According to r2SCAN on HSE06 geometries, C at the O position (C_O) in α-Al2O3 (charge +3, spin 1/2, about C1 symmetry, nucleus: Al with 5 O at 1.85 to 1.97 Å and 1 C at 2.18 Å, 2.18 Å from the atom with the most spin) (remark: the isotropic part lacks core polarization) has a ²⁷Al isotropic hyperfine coupling constant of 9.54 MHz and a b(²⁷Al) = (A_∥ − A_iso)/2 of 5.53 MHz.
According to r2SCAN on HSE06 geometries, P at the Al position (P_Al) in wurtzite AlN (space group P63mc) (charge +1, spin 1/2, about Cs symmetry, nucleus: Al with 4 N at 1.87 to 1.93 Å, 3.18 Å from the atom with the most spin) (remark: this charge is never the stable one; the isotropic part lacks core polarization) has a ²⁷Al isotropic hyperfine coupling constant of 75.6 MHz and a b(²⁷Al) = (A_∥ − A_iso)/2 of 4.11 MHz.